Computed values

Within r2SCAN, PtPdGeSi (Pmn21) is found to have a λ_e-ph of 0.410 and a mean free path of electrons at 300 K of 7.793 nm.

Li3Te (Pm-3m) (in the unit cell of Ag3Te) was studied in r2SCAN, where its λ_e-ph equals 0.244 and its mean free path of electrons at 300 K equals 11.76 nm.

NbZr3C2N2 (Cmmm) was studied in r2SCAN, where its λ_e-ph equals 0.689 and its mean free path of electrons at 300 K equals 4.808 nm.

W4MoC5 (Amm2) was studied in r2SCAN, where its λ_e-ph equals 0.162 and its mean free path of electrons at 300 K equals 23.28 nm.

Within r2SCAN, TaVC (Cm) is found to have a λ_e-ph of 0.309 and a mean free path of electrons at 300 K of 5.138 nm.

Pd6Ag2B (Fm-3m) was studied in r2SCAN, where its λ_e-ph equals 0.091 and its mean free path of electrons at 300 K equals 48.50 nm.

Within r2SCAN, TaIr (Pnma) is found to have a λ_e-ph of 0.394 and a mean free path of electrons at 300 K of 4.869 nm.

C54 TiSi2 (Fddd) (+1.6% biaxial strain in the (100) plane) was studied in PBEsol, where its λ_e-ph equals 0.287 and its mean free path of electrons at 300 K equals 11.11 nm.

W2TaMo3 (Cmm2) (in the unit cell of Ti2TaMo3) was studied in PBEsol, where its λ_e-ph equals 0.291 and its mean free path of electrons at 300 K equals 16.34 nm.

Nb2NiSi2 (Immm) was studied in r2SCAN, where its λ_e-ph equals 0.167 and its mean free path of electrons at 300 K equals 12.56 nm.

WNb2Mo3 (Amm2) was studied in r2SCAN, where its λ_e-ph equals 0.252 and its mean free path of electrons at 300 K equals 17.98 nm.

Within PBEsol, Ti2MoPd3Ge3 (Amm2) (remark: doubtful) is found to have a λ_e-ph of 0.622 and a mean free path of electrons at 300 K of 1.155 nm.

Within PBEsol, RuO2 (ruthenium oxide) (P42/mnm) (under +5.4% shear between [110] and [001]) is found to have a λ_e-ph of 0.856 and a mean free path of electrons at 300 K of 4.253 nm.

Within r2SCAN, La2AlSi2 (Immm) is found to have a λ_e-ph of 0.686 and a mean free path of electrons at 300 K of 3.801 nm.

HfMoZn4 (F-43m) was studied in r2SCAN, where its λ_e-ph equals 0.234 and its mean free path of electrons at 300 K equals 6.375 nm.

Within PBEsol, AuAgZn2 (Fm-3m) (on the lattice of ScAgZn2) is found to have a λ_e-ph of 0.614 and a mean free path of electrons at 300 K of 9.573 nm.